DFT results

With GAM, we obtain for Ba₂AgZn₃Sn₄ in P4̄m2, No. 115 a density of states N(E) averaged over approximately EF ± 0.4 eV of 0.336 states/eV per atom.
With DFT-HSE06, we obtain for NbVSi in Pnma, No. 62 a density of states N(E) averaged over approximately EF ± 0.4 eV of 0.314 states/eV per atom.
With DFT-HSE06, we obtain for an In atom occupying an Al lattice site (In_Al) in La₅Pd₂Al in Fmmm, No. 69 (1 in 4) a density of states N(E) averaged over approximately EF ± 0.4 eV of 0.869 states/eV per atom.
Calculations on As substituting for Mo in MoP in P3m1 (1 in 18) with r2SCAN+SOC yield a density of states N(E) averaged over approximately EF ± 0.4 eV of 0.395 states/eV per atom.